Calculated properties

## BAl2P2As (Imm2), (100) surface, 5.5 Å film
PBE0@PBE results
calculated energy band gap: 1.59 eV

## ScCdInO4 (R3m), (11-20) surface, 6.8 Å film
r2SCAN results
CBM depth below vacuum: 3.77 eV